Simulation summary

With r2SCAN+rVV10, we obtain for Y8GeTe3S3 [R-3m] an unscreened plasma energy of the conduction electrons of 2.21 eV, a smallest principal value of unscreened ħω_p of 1.53 eV, a lowest plasmon frequency of 16.29 eV, an opaque-surface solar absorptance α_sol of 54 %, a visible light transmittance of a 10 nm film of 46 % and an energy width ΔE of the hyperbolic window of 0.00 eV.